Calculated properties

CsCl-type strontium monotelluride (at 2 GPa) was studied in TPSS, where its direction-averaged hole mass mh (harmonic mean) equals 0.259 m_e and its 50th-percentile optical transition energy equals 4.352 eV.